| compound | symmetry | functional | largest atomic moment [μB] | magnetisation [T] | size of the spin polarisation at Fermi level [%] | lead of parallel spins over the best other order [meV per magnetic atom] |
|---|---|---|---|---|---|---|
| hexagonal FeWN2 | P63/mmc | GGA-PBE | 3.00 | 0.00 | 0.0 | -53 |